Calculated properties

α-quartz SiO2 (P3221), C on Si's site next to interstitial Cu, charge 0, C1 symmetry, local vibrational mode: the 3rd highest of 3, in a phonon gap by HSE06 at r²SCAN's lattice (remark: its lab check passed, but had no case like this) => vibrational frequency in the harmonic approximation 964 cm⁻¹
hydroxylated monoclinic HfO₂(1̄11) with terminal and bridging OH densities of 2.3 and 2.3 nm⁻² respectively, band of the Hf-N stretch of NH bonded to C and Hf (mixed with the skeletal bend at CH bonded to two C; bend of NH bonded to C and Hf; the higher in wavenumber of 2 such; one mode per cell) at the reacting site after the step OH* + aniline → NHPh* + H2O, 1.3 nm² supercell by GGA-PBEsol (remark: not checked against measurements; the product may have lower forms) => surface-normal component of the infrared intensity per cell 0.5 km/mol